Gd2O3 in No. 61 by HSE06 hybrid DFT => E_f -3.44 eV/atom; vs experimental value: Gd2O3 (Ia-3): formation enthalpy = -1839 kJ/mol
Ga14GeN16Zn in No. 115 by r2SCANh => E_f -0.61 eV/atom
Ra2N in P-3m1 by r2SCAN+D4 => E_f -0.41 eV/atom
Mg2N5SbSc2 in No. 2 by r2SCAN+rVV10 => E_f -1.22 eV/atom
C3Sn2TaTi3 in No. 11 by r2SCAN meta-GGA => E_f -0.72 eV/atom
F6Li3Sn in No. 148 by r2SCAN+rVV10 => E_f -2.90 eV/atom
TiSi2-type Ge2Ti by DFT-LDA => E_f -0.52 eV/atom
Tl2Sc6Sb3Te6 in P-31m by GGA-PBEsol => E_f -0.95 eV/atom